Calculated properties

When the reaction N-H* + Ru(tmm)(CO)3 → N-Ru(CO)3(tmm·H)* (Ru(tmm)(CO)3 = tricarbonyl(trimethylenemethane)ruthenium) at a full inhibitor layer of butanoic acid (bound by nPrCOOH + NH2* → C4H7O2* + NH3; 4.3 per nm²) on non-crystalline Si3N4 with 4.3 surface NH2 and 4.3 surface NH per square nanometer (10 Pa gas pressure, 1.16 nm² cell) is calculated with transition-state theory on optB88-vdW//r²SCAN+rVV10 (remark: not checked against measurements; from a constrained structure, not a true saddle; its edge-sharing tetrahedra may be unusually reactive; one patch of a glass that a learned potential made; the product can fall back, so it assumes a further step that takes 1 s; the slab has a lower form; the true top may be higher; with estimated vibrations), the log10 of net reaction events per site per second at 150 °C, disregarding competing reactions is -32.4, the log10 of net reaction events per site per second at 250 °C, disregarding competing reactions is -28.8 and the log10 of net reaction events per site per second at 350 °C, disregarding competing reactions is -26.3.
We ran transition-state theory on rev-vdW-DF2//r²SCAN+rVV10 on the reaction Ru(tmm)(CO)3 → Ru(tmm)(CO)2* + CO* (Ru(tmm)(CO)3 = tricarbonyl(trimethylenemethane)ruthenium) at a full inhibitor layer of trimethoxy(propyl)silane (bound by Si(nPr)(OMe)3 → SiC6H15O3* + ½ H2; 1.9 per nm²), less one molecule per cell, on clean Ru(0001) (10 Pa gas pressure, 1.57 nm² cell) (remark: not checked against measurements; other bonds change too; with estimated vibrations) and found that its log10 of net reaction events per site per second at 150 °C, disregarding competing reactions is 4.2, its log10 of net reaction events per site per second at 250 °C, disregarding competing reactions is 4.2 and its log10 of net reaction events per site per second at 350 °C, disregarding competing reactions is 4.1.
We ran transition-state theory on ωB97M-V//r²SCAN+rVV10 on the reaction Ru(tmm)(CO)3 → Ru(tmm)(CO)2* + CO (Ru(tmm)(CO)3 = tricarbonyl(trimethylenemethane)ruthenium) at a full inhibitor layer of acetylacetone (enol) (bound by Hacac + OH* → C5H7O2* + H2O; 3.3 per nm²) on a-HfO2 with a surface OH coverage of 6.7 per nm² (10 Pa gas pressure, 1.19 nm² cell) (remark: not checked against measurements; from a constrained structure, not a true saddle; one patch of a glass that a learned potential made; the final products' energy is unknown; with estimated vibrations) and found that its log10 of net reaction events per site per second at 150 °C, disregarding competing reactions is -44.3, its log10 of net reaction events per site per second at 250 °C, disregarding competing reactions is -35.9 and its log10 of net reaction events per site per second at 350 °C, disregarding competing reactions is -30.2.
When the reaction O-H* + ZnEt2 → O-ZnEt* + C2H6 (ZnEt2 = diethylzinc) at a full inhibitor layer of (dimethylamino)trimethylsilane (bound by SiMe3(NMe2) + H* → SiC3H9* + C2H7N; 2.8 per nm²), less one molecule per cell, on a-SiO2 with a surface OH coverage of 4.1 per nm² (10 Pa gas pressure, 1.45 nm² cell) is calculated with transition-state theory on r²SCAN+rVV10 (remark: not checked against measurements; one patch of a glass that a learned potential made; the slab has a lower form; with estimated vibrations), the log10 of net reaction events per site per second at 150 °C, disregarding competing reactions is -2.3, the log10 of net reaction events per site per second at 250 °C, disregarding competing reactions is -2.1 and the log10 of net reaction events per site per second at 350 °C, disregarding competing reactions is -1.8.
When the reaction MoOCl4 → MoOCl3* + Cl* at a full inhibitor layer of butylphosphonic acid (bound by BuPO3H2 → PC4H10O3* + ½ H2; 5.6 per nm²) on pristine TiN(100) (10 Pa gas pressure, 1.78 nm² cell) is calculated with transition-state theory on optB88-vdW//r²SCAN+rVV10 (remark: not checked against measurements; a surface atom is drawn up, over an unknown barrier; each molecule is taken to wait as the bound ion; from a constrained structure, not a true saddle; its electronic state is in doubt; the adsorbed precursor is ionized, so this holds only at about one per cell; the final products' energy is unknown; with estimated vibrations), the log10 of net reaction events per site per second at 250 °C, disregarding competing reactions is -49.3, the log10 of net reaction events per site per second at 400 °C, disregarding competing reactions is -38.5 and the log10 of net reaction events per site per second at 550 °C, disregarding competing reactions is -31.8.
We ran transition-state theory on rev-vdW-DF2//r²SCAN+rVV10 on the reaction Hf(NEtMe)4 → Hf(NEtMe)3* + NEtMe* (Hf(NEtMe)4 = tetrakis(ethylmethylamido)hafnium) at a full inhibitor layer of 3-hexyne (bound by hexyne → C6H9* + ½ H2; 2.7 per nm²), less one molecule per cell, on bare Cu(111) (1.48 nm² cell, gas at 10 Pa) (remark: not checked against measurements; the inhibitors move aside, over an unknown barrier; the product can fall back, so it assumes a further step that takes 1 s; with estimated vibrations) and found that its log10 of net reaction events per site per second at 150 °C, disregarding competing reactions is -25.3, its log10 of net reaction events per site per second at 250 °C, disregarding competing reactions is -23.6 and its log10 of net reaction events per site per second at 350 °C, disregarding competing reactions is -22.5.
When the reaction O-H* + RuCpEt(CO)2 → O-RuEt(CO)2* + CpH (RuCpEt(CO)2 = dicarbonyl(cyclopentadienyl)(ethyl)ruthenium) on m-ZrO2(-111) hydroxylated with 4.5 bridging OH nm⁻² (10 Pa gas pressure, 1.33 nm² cell) is calculated with transition-state theory on optB88-vdW//r²SCAN+rVV10 (remark: r2SCAN+rVV10 missed its lab check on sticking probabilities), the log10 of net reaction events per site per second at 150 °C, disregarding competing reactions is -7.1, the log10 of net reaction events per site per second at 250 °C, disregarding competing reactions is -5.1, the log10 of net reaction events per site per second at 350 °C, disregarding competing reactions is -3.8 and the log10 of net reaction events per site per second at 450 °C, disregarding competing reactions is -2.9.
When the reaction Si-H* + SiCl4 → Si-Cl* + SiHCl3 on H-terminated Si(100)-(2×1), one H per surface dimer atom (10 Pa gas pressure, 1.18 nm² cell) is calculated with transition-state theory on r²SCAN+rVV10 (remark: this method missed its lab check on sticking probabilities), the log10 of net reaction events per site per second at 150 °C, disregarding competing reactions is -16.7, the log10 of net reaction events per site per second at 250 °C, disregarding competing reactions is -13.4, the log10 of net reaction events per site per second at 350 °C, disregarding competing reactions is -11.2 and the log10 of net reaction events per site per second at 450 °C, disregarding competing reactions is -9.6.
We ran transition-state theory on rev-vdW-DF2//r²SCAN+rVV10 on the reaction Ru(EtCp)2 → C14H17Ru* + H* (by C-H scission; Ru(EtCp)2 = bis(ethylcyclopentadienyl)ruthenium) at a full inhibitor layer of butanal (bound by butanal → C4H7O* + ½ H2; 5.9 per nm²), less one molecule per cell, on clean Mo(110) (10 Pa gas pressure, 1.54 nm² cell) (remark: not checked against measurements; assumes that the H is carried off; with estimated vibrations) and found that its log10 of net reaction events per site per second at 150 °C, disregarding competing reactions is -15.6, its log10 of net reaction events per site per second at 250 °C, disregarding competing reactions is -12.9 and its log10 of net reaction events per site per second at 350 °C, disregarding competing reactions is -11.1.
When the reaction MoF6 → MoF5* + F* on a-Al2O3 surface covered with fluorine at 7.2 atoms/nm² (10 Pa gas pressure, 1.11 nm² cell) is calculated with transition-state theory on r²SCAN+rVV10 (remark: this method missed its lab check on sticking probabilities; a lower, reacted state exists; includes a rearrangement of the surface; one patch of a glass that a learned potential made; the product can fall back, so it assumes a further step that takes 1 s; the slab has a lower form), the log10 of net reaction events per site per second at 150 °C, disregarding competing reactions is 0.1, the log10 of net reaction events per site per second at 250 °C, disregarding competing reactions is 0.3, the log10 of net reaction events per site per second at 350 °C, disregarding competing reactions is 0.5 and the log10 of net reaction events per site per second at 450 °C, disregarding competing reactions is 0.5.
We ran transition-state theory on optB88-vdW//r²SCAN+rVV10 on the reaction HfCl4 → HfCl3* + Cl* at a full inhibitor layer of isopropanol (bound by iPrOH → C3H7O* + ½ H2; 4.0 per nm²) on clean W(110) (10 Pa gas pressure, 1.48 nm² cell) (remark: not checked against measurements; from a constrained structure, not a true saddle; the inhibitors move aside, over an unknown barrier; the product can fall back, so it assumes a further step that takes 1 s; the top may be a constrained point on the way into the layer; with estimated vibrations) and found that its log10 of net reaction events per site per second at 150 °C, disregarding competing reactions is -8.0, its log10 of net reaction events per site per second at 250 °C, disregarding competing reactions is -7.7 and its log10 of net reaction events per site per second at 350 °C, disregarding competing reactions is -8.7.
When the reaction aniline → C6H6N* + H* (by C-H scission) on bare WC(0001), ending in W (0.88 nm² cell, gas at 10 Pa) is calculated with transition-state theory on rev-vdW-DF2//r²SCAN+rVV10 (remark: this method missed its lab check on sticking probabilities; assumes that the H is carried off; with estimated vibrations), the log10 of net reaction events per site per second at 150 °C, disregarding competing reactions is 0.5, the log10 of net reaction events per site per second at 250 °C, disregarding competing reactions is 3.0, the log10 of net reaction events per site per second at 350 °C, disregarding competing reactions is 4.2 and the log10 of net reaction events per site per second at 450 °C, disregarding competing reactions is 4.3.